| Formula | Space group | Case | Method | Remark | Surface energy σ [J/m2] |
|---|---|---|---|---|---|
| cubic Mg$_4$Al$_6$O$_{12}$S(100) surface | I-43m | - | r²SCAN | - | 1.76 |
| monoclinic Cs$_{12}$SrHg$_{11}$Sb$_{12}$Se$_{36}$(111) surface | Cm | - | r²SCAN | perhaps lowered by a distortion | 0.20 |
| tetragonal Ga$_4$SnAs$_2$Te(103) surface | I-42m | - | r²SCAN+rVV10 | - | 0.68 |
| orthorhombic GeSeS(101) surface | I2$_1$2$_1$2$_1$ | - | r²SCAN+rVV10 | - | 0.58 |
| 2H-BaCoO3 | P63/mmc | (10-10) surface | r²SCAN | - | 0.66 |
| monoclinic Bi$_{11}$GaF$_{36}$(31-2) surface | C2 | - | r²SCAN | perhaps lowered by a distortion | 0.45 |
| NaTlO2 | R-3m | (10-14) surface | r²SCAN | - | 0.58 |
| orthorhombic CaLaPd(010) surface | Cmcm | - | r²SCAN+rVV10 | - | 0.54 |
| Ga2Te3 | Imm2 | (112) surface | r²SCAN | may be polar | 0.32 |
| triclinic Cu$_2$C$_3$Se$_3$(111) surface | P-1 | - | r²SCAN | - | 0.17 |
| rhombohedral YInSe$_3$(0001) surface | R3m | - | r²SCAN | may be polar | 0.14 |
| tetragonal Y$_4$Fe$_3$Al$_{16}$(001) surface | P4/mmm | - | r²SCAN | - | 1.41 |
| hexagonal YFe$_3$(0001) surface | P6$_3$/mmc | - | r²SCAN | - | 1.62 |
| monoclinic Ba$_2$GaGeP(10-1) surface | P2$_1$/m | - | r²SCAN | - | 0.42 |
| cubic Y$_4$Pd$_{12}$P(211) surface | Im-3m | - | r²SCAN | - | 1.55 |
| TiCuGa2 | P4/mmm | (111) surface | r²SCAN+rVV10 | - | 1.93 |
| monoclinic NbAl$_{31}$Bi$_{16}$Sb$_{16}$(101) surface | C2 | - | r²SCAN+rVV10 | - | 0.81 |
| Sc17VB36 | R-3m | (10-14) surface | r²SCAN | - | 3.02 |
| Zr2PtSi2 | Immm | (121) surface | r²SCAN | - | 1.84 |
| rhombohedral MoSe$_7$F$_{48}$(0001) surface | R-3 | - | r²SCAN+rVV10 | - | 0.10 |
| Ba2Ag5Sn3 | Ibam | (021) surface | r²SCAN+rVV10 | - | 0.84 |
| orthorhombic Ho$_6$TlGa$_2$(031) surface | Immm | - | r²SCAN | - | 1.26 |
| Y16Mo15O48Te | P-1 | (1-10) surface | r²SCAN+U | - | 1.49 |
| orthorhombic CaRh$_3$Si$_2$(130) surface | Imma | - | r²SCAN | perhaps lowered by a distortion | 1.82 |